First-principles data

## CaGeBi (space group Cmcm)
r2SCAN+rVV10 results
size of the Ge NMR quadrupolar coupling C_Q: 55.3 MHz
highest ν_NQR(Ge): 8.69 MHz
Bi-site V_zz: 12.8 ×10²¹ V/m²
EFG asymmetry parameter η at the Bi site: 0.80
size of the Bi NMR quadrupolar coupling C_Q: 131 MHz
highest ν_NQR(Bi): 20.7 MHz

## Ni2Pt3Cu (space group P4/mmm)
DFT (r2SCAN) results
size of the Cu NMR quadrupolar coupling C_Q: 3.21 MHz
highest ν_NQR(Cu): 1.61 MHz